Computed values

Task: estimate the RPBE//rev-vdW-DF2 result for the reaction SiH2Cl2* → SiH2Cl* + Cl* on Si-terminated PtSi(011) (axes b < a < c) precovered with 3.8 CH2CHCH2 per nm² (A = 1.58 nm²) (remark: the barrier may be too high, as the path starts above the reactants' lowest state; the layer rearranges into a higher form than its reference, and a lower one may exist; the reactant is unbound in this method, so this means little).
Answer: transition-state energy relative to the adsorbed reactant 1.49 eV